{"compound": "hexagonal AgScGe", "space_group": "P-6m2, No. 187", "method": "PET-OMAD-S (machine-learned potential)", "lowest zone-centre optic mode frequency (negative when imaginary) [cm⁻¹]": 93.81}
{"compound": "trigonal Mo9W10Hf2C21", "space_group": "P3, No. 143", "system": "middle one of the dopant pairs", "method": "r2SCAN", "remark": "doubtful", "pair interaction energy (negative = attractive) [eV]": 0.177}
{"compound": "trigonal MoN", "space_group": "P31c, No. 159", "system": "Zr at the Mo position (Zr_Mo) (site 1 of 2), 1 of 16 replaced", "method": "PBEsol", "density of states N(E) averaged over approximately EF ± 0.4 eV [states/eV per atom]": 0.446}
{"compound": "Sr5BiAs2", "space_group": "I4/mcm", "system": "neutral As vacancy, 32-atom cell", "method": "optB88-vdW", "density of states N(E) averaged over approximately EF ± 0.4 eV [states/eV per atom]": 0.346}
{"compound": "monoclinic Al2GaAs3", "space_group": "Pm, No. 6", "system": "Zn at the Al position (Zn_Al) (site 4 of 4), 25% Zn substitution", "method": "r2SCAN", "calculated largest gap near EF [eV]": 1.471, "calculated occupied-unoccupied gap [eV]": 0.000}
{"compound": "tetragonal ordered Hf2.5Ti0.5Rh2(1 1 0) surface", "space_group": "P4/mmm, No. 123", "system": "thickness t = 9.2 Å", "method": "PBEsol", "density of states N(E) averaged over approximately EF ± 0.2 eV [states/eV per atom]": 0.779}
{"compound": "Ti3AlCN", "space_group": "P-3m1", "system": "neutral N vacancy, 48-atom cell, from the pure elements", "method": "optPBE-vdW", "remark": "doubtful: it includes the strain energy of another functional's geometry", "defect formation enthalpy ΔHf [eV]": 3.83}
{"compound": "tetragonal SnTiSc2N", "space_group": "P4/mmm, No. 123", "system": "O at the N position (O_N), 1 of 6 replaced", "method": "r2SCAN", "a-axis lattice constant [Å]": 4.503, "lattice parameter c [Å]": 4.101, "average distance from the impurity site to the 6 nearest atoms [Å]": 2.202, "per-atom volume change ΔV/V0 [%]": -0.019}
{"compound": "monoclinic InRbP", "space_group": "C2/m, No. 12", "system": "neutral vacancy on the P sublattice (V_P), 36-atom host supercell, chemical potentials taken from the elemental phases", "method": "SevenNet-0 (machine-learned potential)", "defect formation enthalpy ΔHf [eV]": 1.14}
{"compound": "Y4Zn3Sn", "space_group": "R-3m", "system": "Er substituting for Y (next to 1 Sn, 6 Y and 7 Zn), 1 in 16", "method": "PBEsol", "density of states N(E) averaged over approximately EF ± 0.4 eV [states/eV per atom]": 0.825, "spin polarisation in the vicinity of the Fermi level [%]": -15.93, "total spin moment ms of the cell [μ_B]": 2.656, "largest atomic spin magnetic moment [μ_B]": 2.490}
{"compound": "tetragonal Au3TiMg2", "space_group": "P4/mmm, No. 123", "method": "PBEsol", "V/N [Å3/atom]": 17.1}
{"compound": "ScRu2P2", "space_group": "I4/mmm", "system": "(100) surface, 6.0 Å film", "method": "LDA", "workfunction [eV]": 4.78}
{"compound": "orthorhombic InY2N(1 1 0) surface", "space_group": "Cmcm, No. 63", "system": "thickness t = 10.3 Å", "method": "HSE06", "density of states N(E) averaged over approximately EF ± 0.2 eV [states/eV per atom]": 0.513}
{"compound": "tetragonal Y3CaSi8", "space_group": "P-4m2, No. 115", "system": "neutral vacancy on the Y sublattice (V_Y) (site 2 of 2), 48-atom host supercell, chemical potentials taken from the elemental phases", "method": "HSE06", "remark": "doubtful: it includes the strain energy of another functional's geometry", "defect formation enthalpy ΔHf [eV]": 3.23}
{"compound": "monoclinic Ti6Si2CN2", "space_group": "C2, No. 5", "method": "r2SCAN", "formation energy from the elements [eV atom⁻¹]": -0.89}
{"compound": "cubic BiRb3S4", "space_group": "I-43m, No. 217", "method": "HSE06", "directionally averaged hole effective mass (harmonic mean) [m_e]": 2.169}
{"compound": "hexagonal AuV4C2S", "space_group": "P-6m2, No. 187", "system": "neutral S on the Au site (S_Au), 32-atom supercell", "method": "HISS", "density of states N(E) averaged over approximately EF ± 0.4 eV [states/eV per atom]": 0.413}
{"compound": "monoclinic ordered Hg0.5Zn0.5S0.5Se0.5", "space_group": "Pm, No. 6", "method": "HSE06", "a-axis lattice constant [Å]": 6.691, "unit cell dimension b [Å]": 4.081, "lattice parameter c [Å]": 7.150, "density ρ [g/cm^3]": 6.412, "nearest-neighbor distance averaged over all atoms [Å]": 2.437, "lattice angle β of the conventional cell [deg]": 90.04}
{"compound": "BaCuCrTe3", "space_group": "P21/m", "system": "(010) surface, 4.2 Å film", "method": "HSE06", "VBM depth below vacuum [eV]": 4.95}
{"compound": "Mg4SnGeO8", "space_group": "Cm", "method": "rigid-ion Morse (force field)", "remark": "doubtful: the cell and its end members may not have kept one structure", "energy of mixing ΔE_mix (reference states: Mg2GeO4 and Mg2SnO4, both in space group Cmc21) [meV atom⁻¹]": 8.091}
{"compound": "hexagonal SnY2C", "space_group": "P63/mmc, No. 194", "method": "WC", "density of states N(E) averaged over approximately EF ± 0.2 eV [states/eV per atom]": 0.373}
{"compound": "tetragonal CuNiRhTa", "space_group": "I-4m2, No. 119", "method": "PBEsol", "lowest zone-centre optic mode frequency (negative when imaginary) [cm⁻¹]": 148.7}
{"compound": "rhombohedral GeCr2VS6", "space_group": "R3, No. 146", "method": "PBEsol", "density ρ [g/cm^3]": 4.126, "nearest-neighbor distance averaged over all atoms [Å]": 2.352, "a-axis lattice constant [Å]": 6.041, "lattice parameter c [Å]": 16.04, "average distance between S and its 4 nearest neighbours [Å]": 2.402}
{"compound": "tetragonal WGe2(1 0 1) surface", "space_group": "I4/mmm, No. 139", "system": "thickness t = 9.2 Å", "method": "HSEsol", "workfunction [eV]": 4.92}
{"compound": "trigonal CdCa2O3(10-10) surface", "space_group": "P-3m1, No. 164", "system": "thickness t = 5.9 Å", "method": "r2SCAN", "E_vac − E_CBM [eV]": 2.90}
{"compound": "orthorhombic Ni6Pd3FeMn2", "space_group": "Amm2, No. 38", "system": "neutral vacancy on the Mn sublattice (V_Mn) (next to 7 Ni and 5 Pd), 24-atom supercell", "method": "r2SCAN+rVV10", "density of states N(E) averaged over approximately EF ± 0.4 eV [states/eV per atom]": 0.656, "spin polarisation in the vicinity of the Fermi level [%]": -54.83, "total spin moment ms of the cell [μ_B]": 28.05, "largest atomic spin magnetic moment [μ_B]": 3.867}
{"compound": "trigonal ordered Ga0.5Al0.5As0.5Sb0.5", "space_group": "P3m1, No. 156", "system": "neutral Ga on the Sb site (Ga_Sb) (next to 4 Ga), 36-atom host supercell, chemical potentials taken from the elemental phases", "method": "r2SCAN", "remark": "doubtful", "defect formation enthalpy ΔHf [eV]": 1.14}
{"compound": "V7Mo", "space_group": "R-3m", "system": "Ti substituting for Mo, 1 in 4", "method": "r2SCAN", "density of states N(E) averaged over approximately EF ± 0.4 eV [states/eV per atom]": 1.465}
{"compound": "Ir2CuAl4", "space_group": "R-3m", "system": "neutral Al vacancy (10-fold site), 49-atom cell", "method": "HSE12", "density of states N(E) averaged over approximately EF ± 0.4 eV [states/eV per atom]": 0.169}
{"compound": "Mg4RuRhIrAu", "space_group": "P2/m", "method": "PET-OMAD-S (machine-learned potential)", "formation energy from the elements [eV atom⁻¹]": -0.25}
{"compound": "tetragonal Ru2MgGe2", "space_group": "I4/mmm, No. 139", "system": "Li at the Mg position (Li_Mg), 1 of 5 replaced", "method": "r2SCAN", "energy of substitution [eV]": 0.26}
{"compound": "Ba2ThCu2Se5", "space_group": "C2/m", "system": "neutral Cu-on-Se antisite (site 1 of 3), 30-atom cell", "method": "r2SCAN+D3(BJ)", "remark": "doubtful", "total spin moment ms of the cell [μ_B]": 0.499, "largest atomic spin magnetic moment [μ_B]": 0.037}